{"compound": "Y₄Ni₃Pd", "space_group": "Pm, monoclinic", "method": "r2SCAN", "dNN(Ni–Ni) [Å]": 2.53, "shortest Ni–Pd bond length [Å]": 2.65, "shortest Y–Ni bond length [Å]": 2.84}
{"compound": "Fe5O3F7", "space_group": "C2", "method": "r2SCAN+U shifted to the HSE06 gap", "static refractive index n(0)": 1.92, "optical dielectric constant": 3.70, "refractive index at a wavelength of 589 nm": 2.00, "long-wavelength Δn": 0.272, "optical birefringence at 589 nm": 0.252, "lowest photon energy with direct absorption coefficient α_dir ≥ 1 μm⁻¹ [eV]": 1.51}